Computed values

| Formula | System | Functional | Remark | ⁷¹Ga quadrupole coupling constant (C_Q) [MHz] |
|---|---|---|---|---|
| amorphous InGaZnO4 with a low mass density of 5.53 g cm⁻³ | Ga atom (bonded to 4 O at 1.84 to 1.92 Å), undefected host, quenched structure no. 7 | r²SCAN with semicore states | such values missed their lab check; a learned potential made the glass; the sign means little, as η is near 1 | 13.0 |